First-principles data

According to ωB97M-V/SMD//B3LYP-D4, the aqueous cleavage of the B-O bond of B(OH)2-OSi(OH)3 (a cluster model of borosilicate glass) by H3PO4 (6 further explicit waters, etchant at 1 mol/L, associative path) (remark: this method missed its lab check) has a ΔE_el(separated reactants → reactant complex) of -64.2 kJ mol⁻¹, a relative electronic energy of TS1 (B–O formation and H transfer, separated reactants set to zero) of -46.2 kJ mol⁻¹, an adduct-intermediate electronic energy measured from the reactants at infinite separation of -54.0 kJ mol⁻¹, an electronic energy of the second transition state (B–O bond breaking with hydrogen transfer) with respect to the isolated reactants of -20.8 kJ mol⁻¹ and a ΔE_elec of the product complex vs. separated reactants of -44.0 kJ mol⁻¹.

At the ωB97M-V/SMD//B3LYP-D4 level, the aqueous hydrolysis of the Si-O bond of the silicon cluster model SiH(SiH3)2-OH (3 additional explicit water molecules, pure water, associative mechanism) (remark: this method missed its lab check) shows a ΔE_el(separated reactants → reactant complex) of -34.2 kJ mol⁻¹, an electronic energy of TS1 (Si–O bond formation and 2 H transfers) relative to the separated reactants of 45.4 kJ mol⁻¹, a ΔE_el (separated reactants → INT1 adduct) of 37.7 kJ mol⁻¹, an electronic energy of the second saddle point (H transfer) relative to the separated-reactant asymptote of 39.7 kJ mol⁻¹, an electronic energy of the second intermediate (adduct) relative to the isolated reactants of 36.4 kJ mol⁻¹ and an electronic energy of the third transition state (Si–O bond breaking) with respect to the separated reactants of 37.3 kJ mol⁻¹.

According to ωB97M-V/SMD//B3LYP-D4, aqueous Si–N hydrolysis of the Si(OH)3-NHSiH3 cluster model of SiN_x with water as the attacking species (6 additional explicit water molecules, pure water, associative mechanism) (remark: this method missed its lab check) has a ΔE_el(separated reactants → reactant complex) of -51.3 kJ mol⁻¹, an electronic energy change from the separated reactants to the first transition state (forming the Si-O bond) of 4.8 kJ mol⁻¹, an adduct-intermediate electronic energy measured from the reactants at infinite separation of -1.1 kJ mol⁻¹, an E_el(TS2, Si–N cleavage) − E_el(separated reactants) of 6.7 kJ mol⁻¹ and a ΔE_elec of the product complex vs. separated reactants of -81.7 kJ mol⁻¹.

According to ωB97M-V/SMD//B3LYP-D4, Si–N bond cleavage in water of the SiON model cluster Si(OSiH3)(NH2)2–NHSiH3 by F⁻ accompanied by NH4⁺ (associative reaction path, 1 M etchant as a preformed complex, 3 added explicit waters) (remark: this method missed its lab check) has a ΔE_el(separated reactants → reactant complex) of -45.2 kJ mol⁻¹, an electronic energy change from the separated reactants to the first transition state (forming the Si-F bond) of -29.7 kJ mol⁻¹, a ΔE_el (separated reactants → INT1 adduct) of -51.6 kJ mol⁻¹, an electronic energy of the second saddle point (H transfer) relative to the separated-reactant asymptote of -19.0 kJ mol⁻¹, an electronic energy of the second intermediate (adduct) relative to the isolated reactants of -52.2 kJ mol⁻¹ and an electronic energy of the third transition state (Si–N bond breaking) with respect to the separated reactants of -38.1 kJ mol⁻¹.

According to ωB97M-V/SMD//B3LYP-D4, Ge–O bond cleavage in Ge(OH)3-OSiH3, a cluster model of oxidized SiGe, via acidic hydrolysis with H3O⁺ in aqueous solution (2 added explicit waters, c(etchant) = 1 mol/L, along the associative path) (remark: this method missed its lab check; probably too high, as the hydronium must stay beside the bond) has a ΔE_el(separated reactants → reactant complex) of -38.8 kJ mol⁻¹, a relative electronic energy of TS1 (Ge–O formation and H transfer, separated reactants set to zero) of -21.9 kJ mol⁻¹, a ΔE_el (separated reactants → INT1 adduct) of -29.3 kJ mol⁻¹, an electronic energy of the second saddle point (H transfer) relative to the separated-reactant asymptote of -8.1 kJ mol⁻¹, an electronic energy of the second intermediate (adduct) relative to the isolated reactants of -16.5 kJ mol⁻¹ and a ΔE_el(TS3, Ge–O cleavage + H transfer) vs. separated reactants of -8.4 kJ mol⁻¹.

According to ωB97M-V/SMD//B3LYP-D4, HF-induced Zr–O bond scission in ZrF3-OSi(OH)3 (a cluster representing zirconium silicate) in water (3 extra explicit H2O, [etchant] = 1 M, incoming ligand coordinates to the metal first) (remark: this method missed its lab check; includes the metal's uptake of water; the metal may hold too few waters; forms with a further bridge, which can be much lower, were left out) has a ΔE_el(separated reactants → reactant complex) of -128.6 kJ mol⁻¹, a relative electronic energy of TS1 (Zr–F formation and H transfer, separated reactants set to zero) of -99.6 kJ mol⁻¹, an electronic energy of the 1st intermediate (target bond intact, non-water ligand added to the metal) minus the sum of the electronic energies of the isolated reactants of -143.9 kJ mol⁻¹, an electronic energy of the second saddle point (H transfer) relative to the separated-reactant asymptote of -132.3 kJ mol⁻¹, an IM2 electronic energy vs. isolated reactants (non-water ligand added to metal, target bond unbroken) of -148.0 kJ mol⁻¹ and an electronic energy of the third transition state (Zr–O bond breaking) with respect to the separated reactants of -129.8 kJ mol⁻¹.

At the ωB97M-V/SMD//B3LYP-D4 level, the cleavage of the Si–O bond by H3PO4 in water for the SiF3-OSi(OH)3 cluster model of SiO2 (4 added explicit waters, c(etchant) = 1 mol/L, along the associative path) (remark: this method missed its lab check) shows a ΔE_el(separated reactants → reactant complex) of -53.2 kJ mol⁻¹, an electronic energy change from the separated reactants to the first transition state (forming the Si-O bond) of -49.0 kJ mol⁻¹, a ΔE_el (separated reactants → INT1 adduct) of -68.5 kJ mol⁻¹, an E_el(TS2, Si–O forming) − E_el(separated reactants) of -46.3 kJ mol⁻¹, an electronic energy of the second intermediate (adduct) relative to the isolated reactants of -67.2 kJ mol⁻¹ and a ΔE_el of the H-transfer transition state TS3 vs. separated reactants of -50.6 kJ mol⁻¹.

At the ωB97M-V/SMD//B3LYP-D4 level, the Ge(GeH3)(SiH3)2-H + CH3CO3H reaction in water (Ge-H bond oxidation, SiGe cluster model) (microsolvated by 3 additional waters, 1 mol/L etchant, concerted oxidation) (remark: this method missed its lab check) shows a ΔE_el(separated reactants → reactant complex) of -34.9 kJ mol⁻¹ and a ΔE_elec of the product complex vs. separated reactants of -391.3 kJ mol⁻¹.

According to ωB97M-V/SMD//B3LYP-D4, the aqueous cleavage of the Si-C bond of Si(OH)3-CH2Si(OH)3 (a cluster model of SiC or SiCO) by acid hydrolysis with H3O⁺ (3 further explicit waters, etchant at 1 mol/L, dissociative path) (remark: this method missed its lab check; probably too high, as the hydronium must stay beside the bond) has a ΔE_el(separated reactants → reactant complex) of -52.2 kJ mol⁻¹, an E(TS1) − E(separated reactants), H transfer of 98.1 kJ mol⁻¹, an electronic energy of the first intermediate relative to the separated reactants (with the bond whole) of 59.3 kJ/mol, an electronic energy of the second transition state (Si–C bond breaking with hydrogen transfer) with respect to the isolated reactants of 96.6 kJ mol⁻¹, an electronic energy of the second intermediate relative to the separated reactants (with the bond broken and nothing in its place) of 87.4 kJ/mol and a ΔE_elec of the product complex vs. separated reactants of -126.7 kJ mol⁻¹.

According to ωB97M-V/SMD//B3LYP-D4, the aqueous cleavage of the Si-O bond of Si(OSiH3)2(CH3)-OSiH3 (a cluster model of a low-k organosilicate) by HF with H3O⁺ (3 further explicit waters, etchant at 1 mol/L, its parts already together, associative path) (remark: this method missed its lab check) has a ΔE_el(separated reactants → reactant complex) of -31.6 kJ mol⁻¹, an electronic energy of TS1 (Si–F bond formation and 2 H transfers) relative to the separated reactants of 4.9 kJ mol⁻¹, a ΔE_el (separated reactants → INT1 adduct) of 0.4 kJ mol⁻¹, an electronic energy of the second saddle point (H transfer) relative to the separated-reactant asymptote of 1.1 kJ mol⁻¹, an electronic energy of the second intermediate (adduct) relative to the isolated reactants of -20.6 kJ mol⁻¹ and an electronic energy of the third transition state (Si–O bond breaking) with respect to the separated reactants of -19.3 kJ mol⁻¹.

According to ωB97M-V/SMD//B3LYP-D4, the cleavage of the Sc–O bond by H3PO4 in water for the ScCl2(H2O)-OSc(OH)2(H2O) cluster model of Sc2O3 (3 extra explicit H2O, [etchant] = 1 M, incoming ligand coordinates to the metal first) (remark: this method missed its lab check; includes the metal's uptake of water; the metal may hold too few waters; forms with a further bridge, which can be much lower, were left out) has a ΔE_el(separated reactants → reactant complex) of -192.4 kJ mol⁻¹, an electronic energy change from the separated reactants to the first transition state (forming the Sc-O bond) of -188.6 kJ mol⁻¹, an electronic energy of the 1st intermediate (target bond intact, non-water ligand added to the metal) minus the sum of the electronic energies of the isolated reactants of -252.4 kJ mol⁻¹, an electronic energy of the second saddle point (H transfer) relative to the separated-reactant asymptote of -227.6 kJ mol⁻¹, an IM2 electronic energy vs. isolated reactants (non-water ligand added to metal, target bond unbroken) of -227.3 kJ mol⁻¹ and an electronic energy of the third transition state (Sc–O bond breaking) with respect to the separated reactants of -216.4 kJ mol⁻¹.

At the ωB97M-V/SMD//B3LYP-D4 level, the cleavage of the In–N bond by HF in water for the InCl2(H2O)-NHIn(OH)2(H2O) cluster model of InN (3 extra explicit H2O, [etchant] = 1 M, incoming ligand coordinates to the metal first) (remark: this method missed its lab check; includes the metal's uptake of water; the metal may hold too few waters; forms with a further bridge, which can be much lower, were left out) shows a ΔE_el(separated reactants → reactant complex) of -127.0 kJ mol⁻¹, an electronic energy change from the separated reactants to the first transition state (forming the In-F bond) of -107.6 kJ mol⁻¹, a reaction intermediate electronic energy (bond not yet cleaved, incoming non-water group coordinated to the metal, zero at infinitely separated reactants) of -134.9 kJ mol⁻¹, an electronic energy of the second transition state (In–N bond breaking with hydrogen transfer) with respect to the isolated reactants of -60.5 kJ mol⁻¹ and a ΔE_elec of the product complex vs. separated reactants of -134.9 kJ mol⁻¹.

At the ωB97M-V/SMD//B3LYP-D4 level, the aqueous cleavage of the In-N bond of In(NH2)2(NH3)-NHIn(NH2)2(NH3) (a cluster model of InN) by acid hydrolysis with H3O⁺ (3 further explicit waters, etchant at 1 mol/L, hydrolysis) (remark: this method missed its lab check; includes the metal's uptake of water; the metal may hold too few waters; forms with a further bridge, which can be much lower, were left out) shows a ΔE_el(separated reactants → reactant complex) of -433.1 kJ mol⁻¹, an electronic activation energy ΔE‡ for breaking the In–N bond, referenced to infinitely separated reactants of -357.8 kJ mol⁻¹ and a ΔE_elec of the product complex vs. separated reactants of -388.6 kJ mol⁻¹.

According to ωB97M-V/SMD//B3LYP-D4, OH⁻ attack on a Si(GeH3)(OH)2-GeH3 cluster representing SiGe with Si–Ge bond rupture in aqueous medium (without additional explicit water molecules, etchant 1 mol L⁻¹, associative route) (remark: this method missed its lab check; with so few waters the separated reactants lie too high, so the etchant seems too reactive) has a ΔE_el(separated reactants → reactant complex) of -90.5 kJ mol⁻¹, a relative electronic energy of TS1 (Si–O formation and H transfer, separated reactants set to zero) of -40.6 kJ mol⁻¹, a ΔE_el (separated reactants → INT1 adduct) of -95.8 kJ mol⁻¹, an E_el(TS2, Si–Ge cleavage) − E_el(separated reactants) of -95.6 kJ mol⁻¹, an electronic energy change from the isolated reactants to the second intermediate (bond cleaved, center bearing a new group) of -129.2 kJ mol⁻¹ and a ΔE_el of the H-transfer transition state TS3 vs. separated reactants of -96.6 kJ mol⁻¹.

According to ωB97M-V/SMD//B3LYP-D4, the aqueous oxidation of the Si-Si bond of Si(NH2)3-SiH3 (a cluster model of silicon-rich nitride) by HO2⁻ (3 extra explicit H2O, [etchant] = 1 M, multistep oxidation pathway) (remark: this method missed its lab check) has a ΔE_el(separated reactants → reactant complex) of -45.7 kJ mol⁻¹, an electronic energy change from the separated reactants to the first transition state (forming the Si-O bond) of -31.6 kJ mol⁻¹, an adduct-intermediate electronic energy measured from the reactants at infinite separation of -55.9 kJ mol⁻¹, an electronic energy of the second transition state relative to the separated reactants (Si-O forms, Si-Si breaks and O-O breaks) of -39.9 kJ/mol and a ΔE_elec of the product complex vs. separated reactants of -613.8 kJ mol⁻¹.

According to ωB97M-V/SMD//B3LYP-D4, the aqueous cleavage of the Si-O bond of Si(OH)3-OSO2OH (a cluster model of SiO2 in sulfuric acid) by H3PO4 with H3O⁺ (associative reaction path, 1 M etchant as a preformed complex, 3 added explicit waters) (remark: this method missed its lab check) has a ΔE_el(separated reactants → reactant complex) of -92.4 kJ mol⁻¹, a relative electronic energy of TS1 (Si–O formation and H transfer, separated reactants set to zero) of -52.6 kJ mol⁻¹, a ΔE_el (separated reactants → INT1 adduct) of -75.2 kJ mol⁻¹, an electronic energy of the second saddle point (H transfer) relative to the separated-reactant asymptote of -64.9 kJ mol⁻¹, an electronic energy of the second intermediate (adduct) relative to the isolated reactants of -70.0 kJ mol⁻¹ and an electronic energy of the third transition state (Si–O bond breaking) with respect to the separated reactants of -65.3 kJ mol⁻¹.

According to ωB97M-V/SMD//B3LYP-D4, the aqueous cleavage of the Si-O bond of SiF3-OSiH3 (a cluster model of SiO2) by acid hydrolysis with H3O⁺ (2 further explicit waters, etchant at 1 mol/L, associative path) (remark: this method missed its lab check; probably too high, as the hydronium must stay beside the bond) has a ΔE_el(separated reactants → reactant complex) of -19.1 kJ mol⁻¹, a ΔE_el (separated reactants → INT1 adduct) of -12.8 kJ mol⁻¹, a relative electronic energy of TS2 (2 H transfers, separated reactants as zero) of 15.3 kJ mol⁻¹, an electronic energy of the second intermediate (adduct) relative to the isolated reactants of -6.5 kJ mol⁻¹, an electronic energy of the third transition state (Si–O bond breaking) with respect to the separated reactants of 7.9 kJ mol⁻¹ and a ΔE_elec of the product complex vs. separated reactants of -4.0 kJ mol⁻¹.

According to ωB97M-V/SMD//B3LYP-D4, the aqueous-phase reaction of F⁻ with Si(SiH3)F2-SiH3 (Si cluster model) that breaks the Si-Si bond (4 added explicit waters, c(etchant) = 1 mol/L, along the associative path) (remark: this method missed its lab check) has a ΔE_el(separated reactants → reactant complex) of -42.0 kJ mol⁻¹, a ΔE_el (separated reactants → INT1 adduct) of -82.1 kJ mol⁻¹, an electronic energy change from the isolated reactants to the second intermediate (bond cleaved, center bearing a new group) of -17.5 kJ mol⁻¹, an electronic energy of the third transition state relative to the separated reactants (Si-O forms and 2 H transfers) of 1.9 kJ/mol and a ΔE_elec of the product complex vs. separated reactants of -192.8 kJ mol⁻¹.

At the ωB97M-V/SMD//B3LYP-D4 level, the cleavage of the Hf–O bond by HF in water for the Hf(OH)3-OHf(OH)3 cluster model of HfO2 (2 extra explicit H2O, [etchant] = 1 M, incoming ligand coordinates to the metal first) (remark: this method missed its lab check; includes the metal's uptake of water; the metal may hold too few waters; forms with a further bridge, which can be much lower, were left out) shows a ΔE_el(separated reactants → reactant complex) of -120.6 kJ mol⁻¹, a relative electronic energy of TS1 (Hf–F formation and H transfer, separated reactants set to zero) of -103.7 kJ mol⁻¹, a reaction intermediate electronic energy (bond not yet cleaved, incoming non-water group coordinated to the metal, zero at infinitely separated reactants) of -198.9 kJ mol⁻¹, an E_el(TS2, Hf–O cleavage) − E_el(separated reactants) of -138.4 kJ mol⁻¹ and a ΔE_elec of the product complex vs. separated reactants of -143.3 kJ mol⁻¹.

According to ωB97M-V/SMD//B3LYP-D4, the aqueous cleavage of the Mo-O bond of MoO2(OH)-OMoO2OH (a cluster model of MoO3) by HF (4 further explicit waters, etchant at 1 mol/L, a path on which the metal first binds the new group) (remark: this method missed its lab check; includes the metal's uptake of water; the metal may hold too few waters; forms with a further bridge, which can be much lower, were left out) has a ΔE_el(separated reactants → reactant complex) of -69.6 kJ mol⁻¹, a relative electronic energy of TS1 (Mo–F formation and H transfer, separated reactants set to zero) of -59.7 kJ mol⁻¹, a reaction intermediate electronic energy (bond not yet cleaved, incoming non-water group coordinated to the metal, zero at infinitely separated reactants) of -112.8 kJ mol⁻¹, an electronic energy of the second transition state (Mo–O bond breaking with hydrogen transfer) with respect to the isolated reactants of -51.3 kJ mol⁻¹ and a ΔE_elec of the product complex vs. separated reactants of -87.6 kJ mol⁻¹.

At the ωB97M-V/SMD//B3LYP-D4 level, aqueous F⁻ attack on the Si-H bond of SiH2(SiH3)-H, a cluster model of silicon, in the presence of NH4⁺ (associative reaction path, 1 M etchant as a preformed complex, 3 added explicit waters) (remark: this method missed its lab check) shows a ΔE_el(separated reactants → reactant complex) of -19.4 kJ mol⁻¹, an electronic energy change from the separated reactants to the first transition state (forming the Si-F bond) of 6.8 kJ mol⁻¹, an adduct-intermediate electronic energy measured from the reactants at infinite separation of 1.7 kJ mol⁻¹, an E_elec of the Si–H cleavage/H-transfer transition state TS2 relative to the sum of the isolated reactant energies of 53.4 kJ mol⁻¹ and a ΔE_elec of the product complex vs. separated reactants of -54.6 kJ mol⁻¹.

At the ωB97M-V/SMD//B3LYP-D4 level, the aqueous cleavage of the Ge-Si bond of Ge(SiH3)(OH)2-SiH3 (a cluster model of SiGe) by OH⁻ (2 further explicit waters, etchant at 1 mol/L, associative path) (remark: this method missed its lab check) shows a ΔE_el(separated reactants → reactant complex) of -55.5 kJ mol⁻¹, a relative electronic energy of TS1 (Ge–O formation and H transfer, separated reactants set to zero) of -31.9 kJ mol⁻¹, a ΔE_el (separated reactants → INT1 adduct) of -54.1 kJ mol⁻¹, an E_el(TS2, Ge–Si cleavage) − E_el(separated reactants) of -6.0 kJ mol⁻¹, an electronic energy change from the isolated reactants to the second intermediate (bond cleaved, center bearing a new group) of -3.7 kJ mol⁻¹ and a ΔE_el of the H-transfer transition state TS3 vs. separated reactants of 19.9 kJ mol⁻¹.

At the ωB97M-V/SMD//B3LYP-D4 level, the reaction of F⁻ with Si(OH)3-C6H5 in water that breaks the Si-C bond (cluster model of an as-made or post-plasma low-k film) (3 added explicit waters, c(etchant) = 1 mol/L, along the associative path) (remark: this method missed its lab check) shows a ΔE_el(separated reactants → reactant complex) of -62.9 kJ mol⁻¹, an electronic energy change from the separated reactants to the first transition state (forming the Si-F bond) of -27.8 kJ mol⁻¹, an adduct-intermediate electronic energy measured from the reactants at infinite separation of -48.5 kJ mol⁻¹, an electronic energy of TS2 (Si–C bond cleavage and 2 H transfers) relative to separated reactants of 70.1 kJ mol⁻¹ and a ΔE_elec of the product complex vs. separated reactants of -142.1 kJ mol⁻¹.

At the ωB97M-V/SMD//B3LYP-D4 level, the aqueous cleavage of the Si-N bond of Si(NH2)2(OH)-NHSiH3 (a cluster model of silicon nitride) by HF2⁻ (2 further explicit waters, etchant at 1 mol/L, associative path) (remark: this method missed its lab check) shows a ΔE_el(separated reactants → reactant complex) of -53.3 kJ mol⁻¹, an electronic energy change from the separated reactants to the first transition state (forming the Si-F bond) of -29.1 kJ mol⁻¹, a ΔE_el (separated reactants → INT1 adduct) of -103.1 kJ mol⁻¹, an E_el(TS2, Si–F forming) − E_el(separated reactants) of -32.0 kJ mol⁻¹, an electronic energy of the second intermediate (adduct) relative to the isolated reactants of -70.4 kJ mol⁻¹ and a ΔE_el of the H-transfer transition state TS3 vs. separated reactants of -43.8 kJ mol⁻¹.